Computed values

At the PBEsol at r2SCAN's lattice level, a pair made of a substitutional N impurity at the O site and a substitutional W impurity at the Hf site in ordered Hf0.5Zr0.5O2 (Pc, monoclinic) (polar orthorhombic phase, Hf and Zr in alternate (001) planes, charge 0, at a 3-fold site of O, C1 symmetry) shows a N–W bond length at the defect of 1.790 angstrom.